DFT results

compound; space group; method; crystal density [g/cm^3]; E_compound − E_competing phases [meV/atom]; cohesive energy (E_coh) [eV/atom]; density of states at the Fermi level [per eV per atom]; measured
IrO2; P42/mnm; r2SCAN; 11.70; -246; 5.22; 0.47; density 11.7 g/cm³, cohesive energy 4.6736 eV per atom (tetragonal, 0 K)